Computed values

transition-state theory on r2SCAN+rVV10 gives the reaction O-H* + GeH4 → O-GeH3* + H2 on methylated amorphous SiO2 (a model of SiOCH), with 2.8 Si-CH3 and 1.4 OH per nm² (1.45 nm² cell, gas at 10 Pa) (remark: this method missed its lab check on sticking probabilities; one patch of a glass that a learned potential made; the slab may have a lower form) a log10(r$_{net}$ / s⁻¹) per site at 150 °C, competing reactions neglected of -18.5, a log10(r$_{net}$ / s⁻¹) per site at 250 °C, competing reactions neglected of -14.7, a log10(r$_{net}$ / s⁻¹) per site at 350 °C, competing reactions neglected of -12.0 and a log10(r$_{net}$ / s⁻¹) per site at 450 °C, competing reactions neglected of -10.1.

transition-state theory on optB88-vdW//r2SCAN+rVV10 predicts that the reaction MoCp2H2 → MoH(C5H5)2* + H* (MoCp2H2 = bis(cyclopentadienyl)dihydridomolybdenum) on bare Cu(111) surface (0.88 nm² supercell, gas pressure 10 Pa) (remark: r2SCAN+rVV10 missed its lab check on sticking probabilities; assumes that the H is carried off) has a log10(r$_{net}$ / s⁻¹) per site at 150 °C, competing reactions neglected of 4.2, a log10(r$_{net}$ / s⁻¹) per site at 250 °C, competing reactions neglected of 4.2, a log10(r$_{net}$ / s⁻¹) per site at 350 °C, competing reactions neglected of 4.1 and a log10(r$_{net}$ / s⁻¹) per site at 450 °C, competing reactions neglected of 3.8.

transition-state theory on optB88-vdW//r2SCAN+rVV10 predicts that the reaction O-H* + MoOF4 → O-MoOF3* + HF on amorphous Ta$_2$O$_5$ with 4.7 OH/nm² (1.27 nm² supercell, gas pressure 10 Pa) (remark: r2SCAN+rVV10 missed its lab check on sticking probabilities; a lower path may exist; a proton moves first, over the path's highest saddle; includes a surface proton's move; one patch of a glass that a learned potential made; the slab has a lower form; with estimated vibrations) has a log10(r$_{net}$ / s⁻¹) per site at 150 °C, competing reactions neglected of 4.3, a log10(r$_{net}$ / s⁻¹) per site at 250 °C, competing reactions neglected of 4.2, a log10(r$_{net}$ / s⁻¹) per site at 350 °C, competing reactions neglected of 4.2 and a log10(r$_{net}$ / s⁻¹) per site at 450 °C, competing reactions neglected of 4.2.

transition-state theory on rev-vdW-DF2//r2SCAN+rVV10 predicts that the reaction MoF6 → MoF5* + F* (opening one of the surface's Si-N bonds) on β-Si3N4(0001) with 6.0 OH and 6.0 NH per nm² (1.50 nm² cell, gas at 10 Pa) (remark: this method missed its lab check on sticking probabilities; a lower path may exist; includes a surface proton's move; other bonds change too; the product can fall back, so it assumes a further step that takes 1 s; the slab has a lower form; with estimated vibrations) has a log10(r$_{net}$ / s⁻¹) per site at 150 °C, competing reactions neglected of -27.7, a log10(r$_{net}$ / s⁻¹) per site at 250 °C, competing reactions neglected of -24.0, a log10(r$_{net}$ / s⁻¹) per site at 350 °C, competing reactions neglected of -22.2 and a log10(r$_{net}$ / s⁻¹) per site at 450 °C, competing reactions neglected of -20.9.

transition-state theory on rev-vdW-DF2//r2SCAN+rVV10 gives the reaction [C6H5S]* + Ru(tmm)(CO)3 → [C6H5S]Ru(tmm)(CO)2* + CO (Ru(tmm)(CO)3 = tricarbonyl(trimethylenemethane)ruthenium) at a full inhibitor layer of benzenethiol (bound by PhSH → C6H5S* + ½ H2; 2.8 per nm²) on clean (100)-oriented TiN surface (1.78 nm² supercell, gas pressure 10 Pa) (remark: not checked against measurements; a higher saddle may lie on the way; a spectator ligand has slipped on or left its metal; an unconfirmed saddle; its electronic state is in doubt; the separated products may be too high; with estimated vibrations) a log10(r$_{net}$ / s⁻¹) per site at 150 °C, competing reactions neglected of -15.5, a log10(r$_{net}$ / s⁻¹) per site at 250 °C, competing reactions neglected of -13.0 and a log10(r$_{net}$ / s⁻¹) per site at 350 °C, competing reactions neglected of -11.3.

transition-state theory on optB88-vdW//r2SCAN+rVV10 gives the reaction Hf(MeCp)2Me(OMe) → Hf(MeCp)2(OMe)* + Me* (Hf(MeCp)2Me(OMe) = methoxo(methyl)bis(methylcyclopentadienyl)hafnium) on amorphous HfO$_2$ with 6.7 OH/nm² (1.19 nm² supercell, gas pressure 10 Pa) (remark: r2SCAN+rVV10 missed its lab check on sticking probabilities; a lower path may exist; one patch of a glass that a learned potential made; other bonds change too; the product can fall back, so it assumes a further step that takes 1 s; with estimated vibrations) a log10(r$_{net}$ / s⁻¹) per site at 150 °C, competing reactions neglected of -10.2, a log10(r$_{net}$ / s⁻¹) per site at 250 °C, competing reactions neglected of -8.3, a log10(r$_{net}$ / s⁻¹) per site at 350 °C, competing reactions neglected of -9.4 and a log10(r$_{net}$ / s⁻¹) per site at 450 °C, competing reactions neglected of -10.5.

transition-state theory on rev-vdW-DF2//r2SCAN+rVV10 gives the reaction C4H10O3P* + H2O → BuPO3H2 + OH* at a full inhibitor layer of butylphosphonic acid (bound by BuPO3H2 + OH* → PC4H10O3* + H2O; 5.6 per nm²) on Cu$_2$O(100) slab with 5.6 bridge-bonded OH per nm² (native Cu oxide model) (1.43 nm² supercell, gas pressure 10 Pa) (remark: r2SCAN+rVV10 missed its lab check on layers' densities and losses; a higher saddle may lie on the way) a log10(r$_{net}$ / s⁻¹) per site at 150 °C, competing reactions neglected of -14.2, a log10(r$_{net}$ / s⁻¹) per site at 250 °C, competing reactions neglected of -11.3, a log10(r$_{net}$ / s⁻¹) per site at 350 °C, competing reactions neglected of -9.4 and a log10(r$_{net}$ / s⁻¹) per site at 450 °C, competing reactions neglected of -7.9.

transition-state theory on r2SCAN+rVV10 gives the reaction [I]* + HfCp(NMe2)3 → NMe2* + [I]Hf(C5H5)(NMe2)2 (HfCp(NMe2)3 = (cyclopentadienyl)tris(dimethylamido)hafnium) at a full inhibitor layer of iodoethane (bound by EtI → C2H4* + I* + ½ H2; 2.7 per nm²) on bare W(110) surface (1.48 nm² supercell, gas pressure 10 Pa) (remark: not checked against measurements; with estimated vibrations) a log10(r$_{net}$ / s⁻¹) per site at 150 °C, competing reactions neglected of -18.8, a log10(r$_{net}$ / s⁻¹) per site at 250 °C, competing reactions neglected of -16.6 and a log10(r$_{net}$ / s⁻¹) per site at 350 °C, competing reactions neglected of -15.0.

transition-state theory on optB88-vdW//r2SCAN+rVV10 gives the reaction O-H* + GaMe3 → O-GaMe2* + CH4 (GaMe3 = trimethylgallium) at a full inhibitor layer of (dimethylamino)trimethylsilane (bound by SiMe3(NMe2) + H* → SiC3H9* + C2H7N; 2.7 per nm²) on amorphous Al$_2$O$_3$ with 7.2 OH/nm² (1.11 nm² supercell, gas pressure 10 Pa) (remark: not checked against measurements; one patch of a glass that a learned potential made; the slab has a lower form; with estimated vibrations) a log10(r$_{net}$ / s⁻¹) per site at 150 °C, competing reactions neglected of -4.8, a log10(r$_{net}$ / s⁻¹) per site at 250 °C, competing reactions neglected of -4.3 and a log10(r$_{net}$ / s⁻¹) per site at 350 °C, competing reactions neglected of -3.9.

transition-state theory on r2SCAN+rVV10 gives the reaction Ru(EtCp)2 → C14H17Ru* + H* (by C-H scission; Ru(EtCp)2 = bis(ethylcyclopentadienyl)ruthenium) at a full inhibitor layer of CF3COOH (bound by CF3COOH → C2O2F3* + ½ H2; 6.3 per nm²), less one molecule per cell, on bare Ru(0001) (1.57 nm² cell, gas at 10 Pa) (remark: not checked against measurements; assumes that the H is carried off; the inhibitors move aside, over an unknown barrier; with estimated vibrations) a log10(r$_{net}$ / s⁻¹) per site at 150 °C, competing reactions neglected of -10.0, a log10(r$_{net}$ / s⁻¹) per site at 250 °C, competing reactions neglected of -8.4 and a log10(r$_{net}$ / s⁻¹) per site at 350 °C, competing reactions neglected of -7.3.

transition-state theory on rev-vdW-DF2//r2SCAN+rVV10 predicts that the reaction [C4H11O3P]* + Ru(tmm)(CO)3 → [C4H11O3P]Ru(tmm)(CO)2* + CO (Ru(tmm)(CO)3 = tricarbonyl(trimethylenemethane)ruthenium) at a full inhibitor layer of butylphosphonic acid (bound by BuPO3H2 + OH* → PC4H10O3* + H2O; 4.5 per nm²) on hydroxylated m-ZrO$_2$($\bar{1}$11) with 4.5 × 10¹⁴ bridging OH/cm² (1.33 nm² supercell, gas pressure 10 Pa) (remark: not checked against measurements; an unconfirmed saddle; the reference layer relaxed to a lower form; the separated products may be too high; with estimated vibrations) has a log10(r$_{net}$ / s⁻¹) per site at 150 °C, competing reactions neglected of -24.5, a log10(r$_{net}$ / s⁻¹) per site at 250 °C, competing reactions neglected of -19.7 and a log10(r$_{net}$ / s⁻¹) per site at 350 °C, competing reactions neglected of -16.5.

transition-state theory on rev-vdW-DF2//r2SCAN+rVV10 gives the reaction O-H* + Ru(tmm)(CO)3 → O-Ru(CO)3(tmm·H)* (Ru(tmm)(CO)3 = tricarbonyl(trimethylenemethane)ruthenium) at a full inhibitor layer of 3-hexyne (bound by hexyne + H* → C6H11*; 2.7 per nm²), less one molecule per cell, on amorphous MoO3 with 4.1 OH per nm² (a model of molybdenum's native oxide) (1.46 nm² cell, gas at 10 Pa) (remark: not checked against measurements; a surface atom is drawn up, over an unknown barrier; an unconfirmed saddle; one patch of a glass that a learned potential made; the product can fall back, so it assumes a further step that takes 1 s; with estimated vibrations) a log10(r$_{net}$ / s⁻¹) per site at 150 °C, competing reactions neglected of -12.3, a log10(r$_{net}$ / s⁻¹) per site at 250 °C, competing reactions neglected of -12.0 and a log10(r$_{net}$ / s⁻¹) per site at 350 °C, competing reactions neglected of -12.2.